Computed values

Crystal  Symmetry  Method  ΔHf [eV per atom]
orthorhombic CoLa2O4  -  r2SCAN  -2.94
sodium potassium fluorosilicate  Pnma  r²SCAN+rVV10  -3.41
lithium antimony hexafluoride  R-3  r²SCAN+rVV10  -2.78
CsAs2Te4  P1  r2SCAN  -0.30
cadmium fluorosulfate  P-3  r²SCAN+rVV10  -1.66
Ba6Sb3O2  I4/mmm  r2SCAN  -1.82
CaSiH  R-3m  r2SCAN  -0.53
NiMg15S16  Im-3m  r²SCANh  -1.63